According to HSE06 with independent particles, at long wavelengths, Ba2Pb4(OH)2S5 (space group C2) (wavelength: 589) has an independent-particle refractive index n(λ → ∞) from the HSE06 band structure of 2.81 and a zero-frequency IPA birefringence from the HSE06 band structure of 0.045.

At the HSE06 with independent particles, at long wavelengths level, Y2Ti3O7S2 (space group Cmc21) (wavelength: 500) shows an independent-particle refractive index n(λ → ∞) from the HSE06 band structure of 2.23 and a zero-frequency IPA birefringence from the HSE06 band structure of 0.074.